Computed values

When CaCuBiTe3 (calcium copper bismuth telluride) in #11 is calculated with HSE, the calculated direct band gap is 1.558 eV.
We ran GGA-PBEsol on PtZnIn2 in P63/mmc (remark: doubtful: the cell is unstable against strain in DFT) and found that its second-order elastic constant C11 is 128.7 GPa, its second-order elastic constant C12 is 128.4 GPa, its second-order elastic constant C13 is 64.62 GPa, its second-order elastic constant C33 is 116.8 GPa and its second-order elastic constant C44 is -25.22 GPa.